Calculated properties

compound & space group & case & functional & remark & top optical phonon [cm-1] \\
\hline
TaNi & P21/m & - & DFT-r2SCAN & without LO-TO splitting & 239 \\
cubic nickel fluoride (NiF3) & Pm-3m & - & optB88-vdW & without LO-TO splitting & 575 \\
rhombohedral vanadium indium oxide (VInO2) & R-3m & - & DFT-r2SCAN & without LO-TO splitting & 510 \\
hexagonal intermetallic NbCuAg & P63/mmc & - & DFT-PBEsol & without LO-TO splitting & 251 \\
tetragonal ordered In0.8Al0.2P0.2As0.8 & I-4m2 & - & DFT-PBEsol & without LO-TO splitting & 344 \\
tetragonal intermetallic Y4RuCo & I422 & - & HSE03 & without LO-TO splitting & 185 \\
trigonal indium gallium nitride (In2GaN3) & P-3m1 & - & PET-OMAD-S (machine-learned potential) & without LO-TO splitting & 541 \\
tetragonal ordered Rb0.5Na0.5MgSb & P4mm & - & DFT-PBEsol & without LO-TO splitting & 268 \\
tetragonal vanadium fluoride (VF5) & P4/n & external pressure of 1.5 GPa & HSE06+D3 & without LO-TO splitting & 816 \\
Cd3S2Se & Immm & - & DFT-r2SCAN & without LO-TO splitting & 242 \\
orthorhombic aluminum vanadium oxide (AlVO4) & Cmcm & - & DFT-PBEsol & without LO-TO splitting & 973 \\
orthorhombic PdNO2Cl6 & Cmmm & external pressure of 1.5 GPa & HSE06+D3(BJ) & without LO-TO splitting & 2484 \\
orthorhombic beryllium zinc sulfide (BeZn2S3) & Imm2 & - & DFT-PBEsol & without LO-TO splitting & 545 \\
CrB-type YSi & Cmcm & -1.5% biaxial strain in the (100) plane & DFT-HSE06 & without LO-TO splitting & 368 \\
TiAl2 & Cmmm & +2.25% shear strain between [100] and [001] & DFT-HSE06 & without LO-TO splitting & 365 \\
TiSi3C4 & Pmm2 & - & r²SCAN+D3(BJ)-ATM & without LO-TO splitting & 851 \\